Calculated properties

W2TiMoTe8 (space group P-6m2, no. 187), neutral tungsten vacancy defect (Vac_W), 36-atom cell, from the pure elements
functional: BEEF-vdW
remark: doubtful: it includes the strain energy of another functional's geometry
E_f: 2.73 eV

V2W (space group P6_3/mmc, no. 194), (10-10) surface plane, 8.5 Å film
functional: HSE12
work function Φ: 4.53 eV

CoNiGe (space group P-62m, no. 189)
functional: PBEsol+DMFT
highest long-lived on-site d-electron moment in the paramagnetic (PM) phase: 0.314 Bohr magnetons
maximum instantaneous local moment of a d shell: 1.418 Bohr magnetons
ratio of the quasiparticle effective mass to the band mass: 1.608

Sc6As2SeS (space group Pm, no. 6)
functional: r²SCAN
density: 4.175 g/cc
average nearest-neighbor distance: 2.634 Å
length of lattice vector a: 7.453 Å
unit-cell edge length b: 3.721 Å
cell length c: 7.653 Å
β (conventional cell): 96.08 deg

Ta2Mn3Ni (space group P6_3/mmc, no. 194)
functional: LDA
calculated electronic band gap: 0.00 eV

Hf3Zr3GaSb2 (space group P-62m, no. 189)
functional: PET-OMAD-S (machine-learned potential)
B0: 110 GPa

L12 Pd3Sn (space group Pm-3m, no. 221), scandium-for-palladium substitution (Sc_Pd), 1 in 24
functional: HSE
remark: doubtful: it includes the strain energy of another functional's geometry
substitution energy E_sub: -1.05 eV

MgZn3Cd2S2Se4 (space group Cm, no. 8)
functional: GGA-PBEsol
enthalpy of formation: -0.75 eV per atom

PtAu8 (space group I4/mmm), (001) surface, 4.1 Å film
functional: r²SCAN
average nearest-neighbor distance: 2.804 Å
height difference between the highest and lowest nuclei in the film: 2.201 Å
shortest interatomic distance d_min: 2.765 Å

La2TiIr4Ge3 (space group P-4m2, no. 115), neutral germanium vacancy defect (Vac_Ge) (4-fold site), 30-atom cell
functional: HSE
remark: doubtful: the average over energy may be far from the value at the Fermi level itself, and can even change the other way
DOS near EF (about ±0.4 eV): 0.412 states/eV per atom

orthorhombic Ni2Si, copper-for-nickel substitution (Cu_Ni) (site 1 of 2), 1 in 16
functional: MACE-MPA-0 (machine-learned potential)
substitution energy E_sub: 0.77 eV

TaCo2 (space group Fd-3m, no. 227), hafnium-for-tantalum substitution (Hf_Ta), 1 in 8
functional: LDA
remark: doubtful
net μ_spin per cell: 4.22 Bohr magnetons